| Compound | Space group | Method | Splitting between the lowest and next conduction bands at the conduction band minimum [eV] | Smallest separation ΔE_min to the next band for near-edge hole states [eV] | Smallest principal effective mass of holes [mₑ] | Highest hole effective mass in any crystal direction [mₑ] | Splitting between the spin-up and spin-down valence band maxima [eV] | Splitting between the top two valence bands at the VBM [eV] |
|---|---|---|---|---|---|---|---|---|
| Cs3Na2I5 | Immm | r²SCAN+rVV10 | 0.58 | 0.00 | 1.90 | 4.83 | 0.00 | 0.03 |